Compound	Symmetry	System	Theory	Remark	Result
4H-silicon carbide	-	Ta on the Si site (Ta_Si), 4H, Si(k) site, q = +1	DFT-r2SCAN	-	off-center displacement of Ta 0.06 Å
(In, La)-codoped w-AlN with In on 12.5% and La on 12.5% of cation sites	-	cell and ions relaxed to zero stress, single Al₃₆In₆La₆N₄₈ SQS cell	DFT-PBEsol	the same calculation in HSE06 missed its lab check	computed energy gap (counting any defect levels) 2.0 eV
Ga(OH)₂(H₂O)-AsH₂ cluster model of GaAs at the first transition state of gallium–arsenic bond scission by OH⁻ in water	-	no further explicit waters, etchant at 1 mol/L, hydrolysis; at this point: Ga-O forms and Ga-As breaks	B3LYP-D4/C-PCM	-	distance between the central Ga and the leaving As 3.305 Å; magnitude of the unstable-mode frequency 116 cm^-1; gallium–oxygen separation along the forming bond 2.045 Å; entering group–reaction centre–leaving group angle 72 degrees
MgCl₂(10-14) slab	-	reaction Mg(acac)* + Cl* + Hacac(g) → Mg(acac)2* + HCl(g) at a top Mg atom (originally bonded to 5 Cl), 1.56 nm² surface cell	rev-vdW-DF2//r2SCAN+rVV10	not checked against measurements	ligand-uptake reaction energy -0.20 eV
amorphous In-Ga-Zn oxide (In:Ga:Zn = 1:4:1)	-	In atom (bonded to 5 O; 3.26 Å from the defect) at interstitial H (charge -1; as H on metal; nearest metals Ga at 1.6 Å, Ga at 2.9 Å, Ga at 3.1 Å, In at 3.2 Å and In at 3.2 Å)	HSE06 on r2SCAN geometries	such values missed their lab check, which had only other elements; a learned potential made the glass; usually not the lowest form at this charge; includes a lasting rearrangement of the glass	indium-115 quadrupolar coupling C_Q 156 MHz
bare W(110)	-	surface W atom (bonded to 10 W, and to N of the adsorbate; level with the adsorbate-free surface's top heavy atom) beside reacted NF3 (split into N (on W) and 3 × F (on W)), coverage 0.88 per nm²	PBEsol ΔSCF on r2SCAN+rVV10 geometries	its lab check passed, but had no case like this; other products may be lower	W 4f7/2 core-level binding energy (CLBE, Fermi-level reference, aligned to one measured peak) 31.31 eV; W 4f7/2 core-level shift with respect to the substrate line -0.08 eV
amorphous SiOCN with 11% H (modelled as Si40O40N18C10H14)	-	one Ne atom, at one cell's lowest site, centred 2.57 Å from the nearest atom of the undisturbed glass, closest contact Ne to H 2.57 Å	PBE0-D3(BJ) on r2SCAN+rVV10 geometries	not checked against measurements; the glass is a bond-switching model	ΔE_sol (free gas → dissolved state, negative if exothermic) -0.09 eV
dissociative attachment process e + TiOF₂ → F⁻ + TiOF in the gas phase	-	-	r2SCAN-D4//ωB97X-D3(BJ)	not checked against measurements; an electronic state is unsure	thermochemical threshold Eth(0 K) 3.19 eV
interstitial H in a stack of monoclinic ZrO2(010) between TiN(001) electrodes	-	3.6 Å inside the electrode from interface 2, 9.2×10¹³ per cm²	DFT-HSE06	one site in one model	hydrogen Bader charge 0.22 e
SiCl(CH₃)₂* dissociation into SiClCH₃* and CH₃* on Ir(111)	-	-	RPBE//rev-vdW-DF2	-	activation barrier relative to the adsorbed reactant 0.66 eV
wurtzite BeO	P63mc	vacancy of O next to interstitial H, in its lowest form at each charge	DFT-HSE06	not checked against measurements	thermodynamic transition level ε(-1/-3) relative to the valence band maximum at a hydrostatic volumetric strain of -1.5% 8.540 eV; thermodynamic transition level ε(-1/-3) relative to the valence band maximum at a hydrostatic volumetric strain of +1.5% 8.278 eV; Fermi level above EV at which the stable charge state changes between -1 and -3, with -2% biaxial strain in the (001) plane 8.521 eV; Fermi level above EV at which the stable charge state changes between -1 and -3, with +2% biaxial strain in the (001) plane 8.171 eV; (-1/-3) charge transition level above the VBM at -1% strain under uniaxial stress along [100], most favorable defect orientation 8.409 eV; (-1/-3) charge transition level above the VBM at +1% strain under uniaxial stress along [100], most favorable defect orientation 8.348 eV
bare (111)-oriented aluminum surface	-	N atom (bonded to 2 C and Si, and to Al of the surface) of intact adsorbed SiMe3(NMe2), θ = 0.91 nm⁻²	RPBE ΔSCF on r2SCAN+rVV10 geometries	not checked against measurements; the hole is probably overscreened in this small cell	N 1s BE shift from N attached to 2 C and one Si in TMSDMA vapor, after addition of the adsorbate-free substrate's work function 0.36 eV
elementary step H* + Ti(CH₃CH(CH₂)CH₃)Br₃* → CH₃CH(CH₃)CH₃* + TiBr₃* on Al₃Ti(110) (Al termination)	-	-	rev-vdW-DF2	this method puts whole depositions too far uphill; the program warned about an electronic state	reaction energy with each species adsorbed separately -0.42 eV
cubic boron arsenide	F-43m, no. 216	H on the As site (H_As)	DD-RSH-CAM	-	nearest-neighbor H-B distance (charge state +1) 1.21 Å; H displacement from the ideal lattice site, charge state +1 0.88 Å; nearest-neighbor H-B distance (charge state 0) 1.19 Å; H displacement from the ideal lattice site, charge state 0 0.96 Å; nearest-neighbor H-B distance (charge state -1) 1.19 Å; H displacement from the ideal lattice site, charge state -1 0.92 Å
ruthenium aluminide	Pm-3m, no. 221	freestanding nanowire (growth direction [100], diameter 0.58 nm), 6 atoms/cell, cell formula Al₃Ru₃	DFT-r2SCAN	magnetic here, unlike the bulk, perhaps spuriously	DOS at EF 0.658 states/(eV atom)
pseudomorphic Nb on Ag(100)	-	2 monolayers	r2SCAN+rVV10	-	Φ 4.64 eV; shortest interfacial bond length to substrate Ag 2.97 Å; Bader charge per atom in the first layer 0.43 e; magnitude of the Hirshfeld spin population N↑ − N↓ per atom in the top layer 0.00 μB; first moment of the top layer's d-projected DOS relative to EF 0.79 eV
ordered Ga₀.₁₂₅Al₀.₈₇₅N	Cm, no. 8	Co on the Al site (Co_Al), atomically ordered alloy, substitution at the 2a Wyckoff site, 4 neighbouring N atoms, average site–N distance 1.90 Å, atoms exchanged with the pure elements	DFT-HSE06	a hybrid suits this metal reservoir poorly; not checked against measurements	formation energy (EF = Eg/2) 3.36 eV; favoured charge state with the Fermi energy at the middle of the band gap -1 e; formation energy E_f of the defect with charge +1 for a Fermi level at the top of the valence band 3.52 eV; formation energy E_f of the defect with charge 0 for a Fermi level at the top of the valence band 3.98 eV; formation energy E_f of the defect with charge -1 for a Fermi level at the top of the valence band 5.98 eV
amorphous InGaZnO_x (In/Ga/Zn molar ratio 1/3/2)	-	O atom (neighbours Ga at 1.93 Å (which has 4 O), Zn at 1.99 Å (4 O), Zn at 2.01 Å (4 O), In at 2.32 Å (5 O)), quenched structure 1, no defects, broadening of 1 eV, energy axis shifted so the ZnO peak matches experiment	r2SCAN with half a core hole	not checked against measurements; a learned potential made the glass	O K-edge σ_abs at peak 1 of 3 1.34 Mb; oxygen K-edge photoabsorption cross section at peak 2 of 3 0.69 Mb; oxygen K-edge X-ray absorption cross section at peak 3 of 3 0.51 Mb
interstitial H in amorphous In-Ga-Zn oxide (In:Ga:Zn = 4:2:3)	-	-	HSE06 (relaxed in HSE06)	a learned potential made the glass; not checked against measurements; in r2SCAN it would probably ionise first at some sites	standard deviation among sites of the lowest barrier to a single H jump between cations, q = -1 0.44 eV
OSiO* → SiO* + O* on Ni/Si-terminated NiSi(111)	-	-	harmonic transition-state theory on optB88-vdW//rev-vdW-DF2	the same calculation in rev-vdW-DF2 missed its lab check on barriers; the barrier may be too low, as DFT didn't follow the whole path	lg(k_fwd/s⁻¹) at 200 °C 8.0; lg(k_fwd/s⁻¹) at 300 °C 8.8; lg(k_fwd/s⁻¹) at 400 °C 9.4; log10 of the reverse rate constant in s⁻¹ at 300 °C, per site at unit coverages 9.0
one N2 molecule on free-standing monolayer h-BN with a triangular nine-atom hole (six B and three N) whose 9 rim atoms each carry one H	-	-	RPBE-D3(0) on r2SCAN+rVV10 geometries	r2SCAN+rVV10 missed its lab check on the few such cases measured	energy of physisorption (negative if energetically favourable) -0.162 eV
Mo	Im-3m	free-standing 1.71 nm diameter [110] nanowire, 65 atoms per repeat	PBEsol on rescaled r2SCAN geometries	-	DOS at EF 0.682 states/(eV atom)
Y in place of Hf paired with a vacancy of O at the head-to-tail 90° domain wall on (011) in polar orthorhombic (Pca21) HfO2	-	a twin that exchanges b and c, by the operation (a,c,b), charge +1, defect at (0, 0, 0) and (0.25, -0.25, -0.25) of the non-polar parent's cell, 3-fold O site, one defect per 74 Å² of wall, wall moving with oxygen staying in its cation tetrahedron	HSE06 on r2SCAN+rVV10 geometries	not checked against measurements	energy barrier for moving the defect-free domain wall over the same wall area 0.060 eV
wurtzite GaN	P63mc	Ru on Ga's site, charge +1, atom: N with 1 Ru at 1.95 Å and 3 Ga at 1.98 to 1.99 Å, 1.9 Å from the defect	PBEsol ΔSCF on r2SCAN geometries	such values missed their lab check	N 1s XPS chemical shift relative to the defect-free host 0.82 eV